Computed values

tetragonal CeNpO₂Te (space group I4mm) by r2SCAN shifted to the HSE06 gap => calculated onset above band gap 0.11 eV, onset of direct absorption at 10 per μm 2.99 eV, direct absorption at 589 nm 0.00 per μm, efficiency of an ideal solar cell 0.5 μm thick by direct absorption 12.9 %
AgGa4Sn (space group C2/m) by r2SCAN => electrons per atom (filled shells, Sn 5s) 1.3, band centre from the Fermi level (filled shells, Sn 5s) -7.35 eV, electrons per atom (filled shells, Sn 5p) 2.5, band centre from the Fermi level (filled shells, Sn 5p) -3.58 eV
Rh5SnB2 (space group Immm) by r2SCAN => interband ε2 (3 eV) 15, interband ε2 (5 eV) 10
orthorhombic C₁₂H₁₂CdO₆ (space group C222₁) by r2SCAN => r2SCAN gap without the coupling 2.62 eV
NaTaS6 (space group Cc) by r2SCAN => energy above hull 10 meV/atom, cohesive energy 4.10 eV/atom, density 3.81 g/cm³, formation energy with spin-orbit coupling -0.756 eV/atom
monoclinic La₄PdSSe₂ (space group P2/m) by r2SCAN+rVV10 => wavelength (dip in reflectance) 480 nm, reflectance (dip in reflectance) 22 %
Ca2MgZn2 (space group Immm) by r2SCAN => elastic constant (C11) 59.9 GPa, elastic constant (C12) 31.5 GPa, elastic constant (C13) 32.5 GPa, elastic constant (C22) 54.6 GPa, elastic constant (C23) 27.0 GPa, elastic constant (C33) 43.4 GPa
Ca2PaP3 (space group C2/m) by HSE06 => calculated least direct gap 1.64 eV, calculated band gap with spin-orbit coupling 1.43 eV, calculated least direct gap with spin-orbit coupling 1.61 eV
Sr2Pd3AgAs4 (space group P-4m2) by r2SCAN => plasma frequency 3.99 eV, rms Fermi velocity 6.27 ×10⁵ m/s, resistivity times mean free path 20.2 ×10⁻¹⁶ Ω m², lowest plasma frequency 3.06 eV, highest plasma frequency 4.39 eV, resistivity times mean free path along best axis 16.7 ×10⁻¹⁶ Ω m²
BaZn2Sn2 (space group I4/mmm) by r2SCAN => mean Bader basin volume (Ba) 27.5 Å³, mean Bader basin volume (Zn) 20.3 Å³, mean Bader basin volume (Sn) 29.6 Å³
tetragonal AsBa₅Ge₂ (space group I4/mcm) by r2SCAN => electrons per atom (filled shells, Ba 5p) 6.0, band centre from the Fermi level (filled shells, Ba 5p) -14.45 eV, electrons per atom (filled shells, Ge 4s) 1.7, band centre from the Fermi level (filled shells, Ge 4s) -7.77 eV, electrons per atom (filled shells, Ge 4p) 4.0, band centre from the Fermi level (filled shells, Ge 4p) -1.59 eV
trigonal magnesium alanate (space group P3̄m1) by r2SCAN+rVV10 => electrons per atom (filled shells, Al 3p) 1.7, band centre from the valence band top (filled shells, Al 3p) -1.30 eV, electrons per atom (filled shells, H 1s) 1.3, band centre from the valence band top (filled shells, H 1s) -1.77 eV
triclinic C₇H₁₃ClN₂O (space group P1̄) by r2SCAN+rVV10 => elastic constant (C44) 3.4 GPa, elastic constant (C55) 8.3 GPa, elastic constant (C66) 3.0 GPa, elastic constant (C14) -0.7 GPa, elastic constant (C15) 2.6 GPa, elastic constant (C16) 0.7 GPa
CaMn6Ge6 (space group Immm) by r2SCAN => energy of formation -0.22 eV/atom
tetragonal As₄CuRh₃Sr₂ (space group P4̄m2) by r2SCAN => electrons per atom (filled shells, As 4p) 3.8, band centre from the Fermi level (filled shells, As 4p) -3.80 eV
triclinic C₂₆H₁₆N₈O₄ (space group P1̄) by r2SCAN+rVV10 => electron density of states mass 4.3 m_e, effective density of conduction states at 300 K 2.2e+20 per cm³, distance to the next conduction band 0.28 eV, hole mass 4.0 m_e, hole density of states mass 5.7 m_e, effective density of valence states at 300 K 3.4e+20 per cm³
YTa2CrC4 (space group Cmcm) by r2SCAN => mean spins with what they induce (Cr) 0.76 μB
CuSn2 (space group I4/mcm) by r2SCAN => width of hyperbolic range 0.00 eV, mean interband ε2 from 800 to 2500 nm 83
CsK2BSe3 (space group Pmmn) by r2SCAN+rVV10 => electron density of states mass 0.45 m_e, effective density of conduction states at 300 K 7.5e+18 per cm³, distance to the next conduction band 0.22 eV, hole mass 1.4 m_e, hole density of states mass 1.5 m_e, effective density of valence states at 300 K 4.6e+19 per cm³
Ac2SnBr8 (space group C2/m) by r2SCAN+rVV10 => field gradient Vzz (Ac) -14.3 ×10²¹ V/m², field gradient's asymmetry (Ac) 0.72, field gradient Vzz (Sn) 5.55 ×10²¹ V/m², field gradient's asymmetry (Sn) 0.39
tetragonal FeGe₃Ta₄ (space group I4/mcm) by r2SCAN => resistivity times mean free path along worst axis 29.5 ×10⁻¹⁶ Ω m², spin polarisation of current -13 %
monoclinic rhodium silicide (space group P2₁/c) by r2SCAN => mean Bader charge (Rh) -0.87 e, mean Bader charge (Si) 0.87 e
Hf3TaC4 (space group Cmmm) by r2SCAN => states at the Fermi level per eV per atom of its element (Hf 5d) 0.17, states at the Fermi level per eV per atom of its element (Ta 5d) 0.29, states at the Fermi level per eV per atom of its element (C 2p) 0.14
C4H9NOS2 (space group P-1) by HSE06 => calculated least direct gap 5.71 eV, calculated band gap with spin-orbit coupling 5.68 eV
monoclinic BiO₆Sr₂Zr (space group P2₁/c) by r2SCAN => nearest neighbours (Zr–O) 2.10 Å, nearest neighbours (Bi–O) 2.23 Å, nearest neighbours (Sr–O) 2.50 Å
orthorhombic CaCu₃O₄ (space group Cmmm) by r2SCAN => elastic constant (C11) 392 GPa, elastic constant (C12) 151 GPa, elastic constant (C13) 22.5 GPa, elastic constant (C22) 389 GPa, elastic constant (C23) 22.5 GPa, elastic constant (C33) 99.5 GPa
tetragonal PoRa₂Se₂ (space group I4/mmm) by r2SCAN+rVV10 => electron density of states mass 0.64 m_e, effective density of conduction states at 300 K 1.3e+19 per cm³, distance to the next conduction band 0.28 eV, hole mass 0.64 m_e, hole density of states mass 2.7 m_e, effective density of valence states at 300 K 1.1e+20 per cm³
trigonal I₆TiV (space group P3̄1m) by r2SCAN+U+rVV10 => energy above hull 11 meV/atom, density 4.95 g/cm³, formation energy with spin-orbit coupling -0.736 eV/atom
hexagonal Al₂CaCu₄Zr (space group P6̄m2) by r2SCAN => unscreened plasma energy of free electrons 3.74 eV, least unscreened plasma energy over polarisations 2.10 eV, lowest plasmon 13.70 eV, sunlight absorbed by an opaque piece 46 %, daylight through a 10 nm film 26 %, width of hyperbolic range 0.09 eV
triclinic F₂NaO₂P (space group P1̄) by r2SCAN shifted to the HSE06 gap => refractive index at 589 nm (at 36° from a) 1.39, refractive index at 589 nm (at 18° from c) 1.40, refractive index at 589 nm (at 24° from b) 1.44
cubic CuMgNiTi (space group F4̄3m) by r2SCAN => electrons per atom (filled shells, Ti 3d) 3.1, band centre from the Fermi level (filled shells, Ti 3d) -1.90 eV, electrons per atom (filled shells, Ni 3d) 8.9, band centre from the Fermi level (filled shells, Ni 3d) -2.01 eV, electrons per atom (filled shells, Cu 3d) 9.7, band centre from the Fermi level (filled shells, Cu 3d) -3.53 eV
monoclinic Ag₅La₄Ru₂ (space group P2/m) by r2SCAN => unscreened plasma energy of free electrons 2.66 eV, least unscreened plasma energy over polarisations 2.35 eV, lowest plasmon 11.25 eV, plasmonic quality −ε1/ε2 at 633 nm 0.09, sunlight absorbed by an opaque piece 42 %, daylight through a 10 nm film 24 %